| compound | system | functional | remark | result |
|---|---|---|---|---|
| gaseous SnCl4 | name: tin tetrachloride | binary-encounter-Bethe (BEB) theory on G0W0 levels//ωB97X-D3(BJ) | not checked against measurements | total cross section for ionization by electron impact at 200 eV 11.9 Å²; total cross section for ionization by electron impact at 500 eV 6.73 Å²; total cross section for ionization by electron impact at 1000 eV 4.02 Å² |
| adsorbate-free ZrN(100) | ordered monolayer of the phosphonic acid C6H7O3P (R-PO(OH)2 → RPO3H* + ½ H2, R = phenyl), areal density 3.82 nm⁻², 2-molecule supercell | optB88-vdW on rev-vdW-DF2 geometries | not checked against measurements | average reaction energy per adsorbate (uncoated surface and gas as reference, negative = favourable) -4.53 eV |